{"compound": "SrMo₀.₇₅Cr₀.₂₅O₄", "space_group": "I4₁/a", "system": "randomly mixed alloy", "method": "HSE06", "calculated band gap including spin-orbit coupling [eV]": 4.22}
{"compound": "LiNb₀.₅Ta₀.₅O₃", "space_group": "R3c", "system": "randomly mixed alloy", "method": "HSE06", "calculated band gap including spin-orbit coupling [eV]": 5.05, "calculated direct gap Eg^dir [eV]": 5.11, "calculated bandgap bowing coefficient b [eV]": 0.67, "bowing parameter with spin-orbit coupling [eV]": 0.58}
{"compound": "HfGe2", "space_group": "Cmcm", "method": "r²SCAN", "calculated band gap including spin-orbit coupling [eV]": 0.00, "observed": "band gap = 0 eV (a metal, no gap)"}
{"compound": "Sn0.758Si0.242Se2", "space_group": "P-3m1", "system": "random alloy", "method": "HSE06", "calculated band gap including spin-orbit coupling [eV]": 1.09, "smallest direct gap among the calculated k-points [eV]": 2.18, "calculated bandgap bowing coefficient b [eV]": 0.58, "bowing parameter with spin-orbit coupling [eV]": 0.40}
{"compound": "Sc₂Te₀.₇₅Se₂.₂₅", "space_group": "Fddd", "system": "randomly mixed alloy", "method": "HSE06", "calculated band gap including spin-orbit coupling [eV]": 0.87, "calculated direct gap Eg^dir [eV]": 1.08, "calculated bandgap bowing coefficient b [eV]": 0.64, "bowing parameter with spin-orbit coupling [eV]": 0.72}
{"compound": "GaTe0.5S0.5", "space_group": "P63/mmc", "system": "random alloy", "method": "HSE06", "calculated band gap including spin-orbit coupling [eV]": 1.71, "calculated direct gap Eg^dir [eV]": 1.86, "calculated bandgap bowing coefficient b [eV]": -0.59}
{"compound": "AgGaS1.792Se0.208", "space_group": "I-42d", "system": "random alloy", "method": "HSE06", "calculated band gap including spin-orbit coupling [eV]": 2.12, "calculated bandgap bowing coefficient b [eV]": 0.30}
{"compound": "Cu₂CdGeTeSe₃", "space_group": "I4̄2m", "system": "randomly mixed alloy", "method": "HSE06", "calculated band gap including spin-orbit coupling [eV]": 0.72, "calculated bandgap bowing coefficient b [eV]": 0.23}
{"compound": "ZnSi₀.₁₂₅Ge₀.₈₇₅N₂", "space_group": "Pna2₁", "system": "randomly mixed alloy", "method": "HSE06", "calculated band gap including spin-orbit coupling [eV]": 3.46, "calculated bandgap bowing coefficient b [eV]": 0.27}
{"compound": "Mg₀.₂₃₃Zn₀.₇₆₇SiAs₂", "space_group": "I4̄2d", "system": "randomly mixed alloy", "method": "HSE06", "calculated band gap including spin-orbit coupling [eV]": 1.74, "calculated bandgap bowing coefficient b [eV]": -0.07}
{"compound": "Cu₀.₃₇₅Ag₀.₆₂₅GaSe₂", "space_group": "I4̄2d", "system": "randomly mixed alloy", "method": "HSE06", "calculated band gap including spin-orbit coupling [eV]": 1.28, "calculated bandgap bowing coefficient b [eV]": 0.30}
{"compound": "CaLu1.25Al0.75O4", "space_group": "Pnma", "system": "random alloy", "method": "HSE06", "calculated band gap including spin-orbit coupling [eV]": 5.35, "calculated bandgap bowing coefficient b [eV]": 1.61, "bowing parameter with spin-orbit coupling [eV]": 1.74}